Q: What does HSE06 give for indium niobate (space group No. 13)?
A: The calculated least direct gap is 5.02 eV, the calculated band gap with spin-orbit coupling is 4.86 eV, the density is 6.26 g/cm³ and the energy above competing phases is -42 meV/atom.

Q: What does HSE06 give for Ag₂HgSnTeSe₃ (space group No. 8)?
A: The calculated least direct gap is 0.19 eV.